Calculated properties

## cubic zinc-blende AlN with 16.7% of the cations substituted by Fe, zero external stress, random alloy modelled by one Al40Fe8N48 SQS
DFT (PBEsol) results
remark: not checked against measurements; an electronic state is unsure
energy relative to the wurtzite phase: 15.1 meV per formula unit